Simulation summary

MoRb4S4 (P-43m, #215) / DFT-LDA (remark: doubtful: it includes the strain energy of another functional's geometry) / ΔE_f: -0.93 eV/atom
AgCuSn2 (Pmm2) / GGA-PBEsol / mean density of states in a window of roughly ±0.2 eV centred on E_F: 0.370 states/eV per atom / Fermi-surface average of v_F: 9.279 10⁵ m/s / directionally averaged bare plasma frequency: 7.337 eV / bulk resistivity × MFP, directional mean: 10.79 10⁻¹⁶ Ω m²
MgCd2SeTe2 (P3m1, #156), +1% (0001) biaxial strain / GGA-PBE / E_strained − E_unstrained: 1.198 meV/atom / half-trace of the in-plane stress tensor (compression negative): 0.657 GPa
half-Heusler BiNiMg (F-43m, #216), at 1 gigapascals / GGA-PBEsol / calculated VBM–CBM gap: 0.00 eV
ScBiTi2O6 (P4/mmm) / GGA-PBE / mean density of states in a window of roughly ±0.2 eV centred on E_F: 0.763 states/eV per atom / spin polarization P close to the Fermi level: 22.87 % / largest local magnetic moment (spin contribution): 0.276 Bohr magnetons
LaTaN2O (Fmmm), +1% uniaxial strain along [010] / GGA-PBEsol / mean atomic volume: 13.0 Å³/atom
AlGaIn2Sb4 (P3m1, #156), +2.4% (0001) biaxial strain / GGA-PBEsol / unit cell dimension a: 4.571 Å / cell length c: 14.52 Å / crystal density: 5.141 g/cm^3 / average nearest-neighbor distance: 2.739 Å / smallest first-neighbour distance of gallium: 2.669 Å / longest Ga bond length in the first coordination shell: 2.750 Å
PtNiGeSi (P21/m), -2.25% biaxial strain in the (100) plane / GGA-PBE / mean density of states in a window of roughly ±0.2 eV centred on E_F: 0.321 states/eV per atom / E_strained − E_unstrained: 8.761 meV/atom / half-trace of the in-plane stress tensor (compression negative): -4.364 GPa
LaNi4Ga (P-6m2) / r2SCAN meta-GGA / mean atomic volume: 14.7 Å³/atom
ZrSi2O6 (C222, #21) / PET-OMAD-S (machine-learned potential) / mean atomic volume: 17.1 Å³/atom
rock-salt zirconium nitride / rSCAN / mean density of states in a window of roughly ±0.2 eV centred on E_F: 0.325 states/eV per atom / Fermi-surface average of v_F: 10.43 10⁵ m/s
Mo3ReS8 (Pm), -0.8% biaxial strain in the (001) plane / PBE+D3(BJ) / longest Mo bond length in the first coordination shell: 2.436 Å / strain along the (001) plane normal: 0.554 %